DFT results

Compound & Symmetry & System & Theory & Remark & Result & experimental value \\
\hline
ZnSn3O4 & P4mm & - & vdW-DF-cx & doubtful: it includes the strain energy of another functional's geometry & formation energy per atom -1.38 eV atom⁻¹ & - \\
CsTlSnF$_6$ & #156 & - & DFT (PBE) & doubtful & directionally averaged hole effective mass (harmonic mean) 3.175 m0 & - \\
Heusler LiAg$_2$Sn & - & - & DFT (PBE) & - & average DOS within approximately ±0.2 eV of the Fermi level 0.240 states/eV per atom; average Fermi velocity 11.57 10⁵ m/s & - \\
WMoIr3Al7 & P312 & - & r2SCAN meta-GGA & - & average DOS within approximately ±0.4 eV of the Fermi level 0.591 states/eV per atom & - \\
Ge2BiSb3Te8 & R3m & +0.5% biaxial strain in the (0001) plane & PET-MAD-S 1.6 (machine-learned potential) & - & mean atomic volume 30.4 Å³ per atom & - \\
rock-salt silver(I) chloride & - & - & DFT (PBEsol) & - & a-axis length 5.449 Å; density 5.883 g/cc; average nearest-neighbor distance 2.725 Å & a = 5.55 Å (cubic), density 5.59 g/cm³ (rock salt) \\
Ti3SnO8 & R-3 & - & DFT (PBEsol) & - & formation energy per atom -2.63 eV atom⁻¹ & - \\
InAl$_3$As$_4$ & #215 & - & DFT (PBE) & - & directionally averaged hole effective mass (harmonic mean) 0.191 m0 & - \\